Calculated properties

Q: What does r²SCAN+rVV10 shifted to the HSE06 gap give for C5H6O7U in P21?
A: The photon energy at which the direct absorption coefficient reaches 1 μm⁻¹ is 4.61 eV, the calculated onset–gap separation (E_onset − E_gap) is 0.09 eV, the photon energy at which the direct absorption coefficient reaches 10 μm⁻¹ is 4.80 eV, the direct absorption coefficient at 589 nm is 0.00 per μm and the photovoltaic efficiency limit of a 0.5 μm film from direct optical transitions is 0.0 %.

Task: estimate the r²SCAN+rVV10 shifted to the HSE06 gap result for C9H17NO6 in P2_1, No. 4.
Answer: photon energy at which the direct absorption coefficient reaches 1 μm⁻¹ 6.51 eV, calculated onset–gap separation (E_onset − E_gap) 0.01 eV, photon energy at which the direct absorption coefficient reaches 10 μm⁻¹ 6.86 eV, direct absorption coefficient at 589 nm 0.00 per μm and photovoltaic efficiency limit of a 0.5 μm film from direct optical transitions 0.0 %